Computed values

Q: What does r2SCAN+rVV10 give for K2Ag2MgCl6 (space group R-3m)?
A: The electron density of states mass is 0.41 m_e, the effective density of conduction states at 300 K is 6.5e+18 per cm³, the distance to the next conduction band is 1.04 eV, the hole mass is 2.8 m_e, the hole density of states mass is 10 m_e and the effective density of valence states at 300 K is 8.2e+20 per cm³.